r2SCAN predicts that BaSrMo2O6 in Fm-3m has a ρ of 6.54 g/cc, an energy above the lowest-energy combination of other phases of 5 meV atom⁻¹, a cohesive energy (E_coh) of 5.85 eV atom⁻¹ and an electronic density of states at the Fermi level N(EF) of 0.29 per eV per atom.